Computed values

Formula & Case & Functional & Remark & Result \\
\hline
single gas-phase pair of neutral In and W atoms & lowest-energy state found, with respect to the isolated atoms & scalar-relativistic Hartree-Fock & not checked against measurements; lacks spin-orbit coupling, which matters here & interaction energy (1.8 Å apart) 12.63 eV; interaction energy (2 Å apart) 5.854 eV; interaction energy (2.2 Å apart) 2.488 eV; interaction energy (2.4 Å apart) 0.843 eV; interaction energy (2.6 Å apart) 0.132 eV \\
C at a Σ = 13 (31$\bar{4}$0)[0001] symmetric tilt GB in hexagonal close-packed Ru & one solute per 0.83 nm² of boundary area & r2SCAN & only its sign was checked against measurements; the host has moments that may be an artifact & Rice-Wang change in the work of separation per solute atom (negative if embrittling) (solute left where the cleavage finds it) -0.01 eV; change in the work of separation per area (solute left where the cleavage finds it) 0.00 J/m² \\